Calculated properties

compound  case  method  gap from the lowest to the next electron configuration found with the atoms 0.45 Å apart [eV]  gap from the lowest to the next electron configuration found with the atoms 0.5 Å apart [eV]  gap from the lowest to the next electron configuration found with the atoms 0.6 Å apart [eV]  gap from the lowest to the next electron configuration found with the atoms 0.7 Å apart [eV]  gap from the lowest to the next electron configuration found with the atoms 0.8 Å apart [eV]  gap from the lowest to the next electron configuration found with the atoms 0.9 Å apart [eV]
isolated neutral Ta–Pb atom pair  lowest electronic state found  scalar-relativistic r²SCAN  0.48  0.38  0.22  0.10  0.17  0.30